DFT results

amorphous ternary oxide containing indium and gallium in a mole ratio of 1 to 1, O atom (bonded to 4 In; 3.12 Å from the defect) at an O vacancy holding one H (charge +1; as H on metal; the missing O was bonded to 2 In and 1 Ga; nearest metals Ga at 1.7 Å, In at 2.2 Å, In at 2.3 Å, In at 3.6 Å and In at 3.7 Å) / r²SCAN (remark: not checked against measurements; a learned potential made the glass; without the cell's charged background, about 0.2 eV higher per unit of positive charge; with the core hole its sign may differ) / initial-state oxygen 1s core-electron binding energy minus its mean value in the film without defects: 0.72 eV / initial-state chemical shift of the O 1s XPS binding energy from the same atom's defect-free value: 0.29 eV
amorphous oxide with a metal composition of In:Ga:Zn = 1:3:6, O atom (bonded to 2 In, 1 Ga and 1 Zn; 2.82 Å from the defect) at an O vacancy with one H 2.4 Å away (charge -1; as H on metal; the missing O was bonded to 2 In, 1 Ga and 1 Zn; the metals nearest to the vacant site are In at 1.7 Å, Ga at 1.9 Å, Zn at 2.3 Å, In at 2.6 Å and Zn at 3.4 Å) / r²SCAN (remark: not checked against measurements; a learned potential made the glass; it may ionize in a larger cell; metals trap two of the electrons, and in HSE06 such forms are almost never as stable as charge +1; without the cell's charged background, about 0.2 eV higher per unit of positive charge; with the core hole its sign may differ) / initial-state oxygen 1s core-electron binding energy minus its mean value in the film without defects: -0.47 eV / initial-state chemical shift of the O 1s XPS binding energy from the same atom's defect-free value: 0.05 eV